{"compound": "hydroxylated monoclinic HfO2(-111) surface (2.3 terminal OH/nm², 2.3 bridging OH/nm²)", "system": "Hf atom (in C3H9HfNO; bonded to N and O, and to 3 O of the surface) of the adsorbed product of the step (O)2Hf(NEtMe)2* + H2O → (O)2Hf(NEtMe)(OH)* + HNEtMe (earlier: Hf(NEtMe)4 binds at O-H and loses NEtMe as HNEtMe, then the grafted group loses NEtMe as HNEtMe to another O-H), adsorbate coverage of 0.76 per nm²", "method": "r²SCAN+rVV10", "remark": "the product may have lower forms", "Hf–N bond length [Å]": 2.02, "Hf–O bond length [Å]": 2.13, "length of the shortest bond from hafnium to surface oxygen [Å]": 1.91, "max. Hf-O bond length (adsorbate-substrate) [Å]": 2.26, "height h above the top non-H atom of the adsorbate-free slab [Å]": 0.4}